Simulation summary

## WHfC$_2$ (space group P4/mmm, No. 123)
DFT-PBEsol results
θ$_D$ from elastic constants: 566.9 K

## Sr2TiNbO6 (space group P4/mmm), +3% uniaxial strain along [100]
DFT-PBEsol results
calculated band gap: 0.00 eV

## CaKF$_3$ (space group Pm$\bar{3}$m, No. 221)
HSE06@PBE results
calculated band gap: 8.25 eV
experiment: CaKF3 (Pnma): band gap 10.86 eV

## GaFe$_3$Zr$_2$ (space group P6$_3$/mmc, No. 194)
DFT-PBE results
enthalpy of formation: -0.39 eV atom⁻¹

## cubic perovskite AlYO$_3$
DFT-PBEsol results
remark: without LO-TO splitting
maximum zone-center phonon frequency (no LO-TO splitting): 802 cm⁻¹

## LaAlSi (space group I41md), +2% biaxial strain in the (001) plane
DFT-PBE results
lattice strain Δd/d$_0$ of the (001) planes: -1.057 %

## CuAu3 (space group Pm-3m)
PET-OMat-S (machine-learned potential) results
polycrystalline longitudinal elastic wave velocity v$_l$: 3.207 km s⁻¹
polycrystalline transverse sound velocity: 1.195 km s⁻¹
θ$_D$ from elastic constants: 158.7 K

## RhCo (space group P3m1), P3m1 order with 12% unlike pairs
MACE-MPA-0 (machine-learned potential) results
total-energy difference E − E(ordered P63/mmc): 11.52 meV per atom

## Cu$_3$Ba$_2$As$_2$O$_2$ (space group I4/mmm, No. 139)
DFT-PBEsol results
bulk modulus K: 70 GPa

## NbWMo2 (space group Pm)
DFT-PBE results
density of states N(E) averaged over approximately E$_F$ ± 0.2 eV: 0.443 states/eV per atom

## AgAuNi$_2$ (space group Pmm2, No. 25)
MACE-MPA-0 (machine-learned potential) results
enthalpy of formation: 0.24 eV atom⁻¹

## chalcostibite-type CuSbSe$_2$
DFT-PBE results
atomic volume: 24.6 Å³ per atom